Simulation summary

Calculations on tetragonal Sr6Cu3P5 (P4_2mc, tetragonal) with r²SCAN+rVV10 yield an average electron effective mass of 0.81 m_e.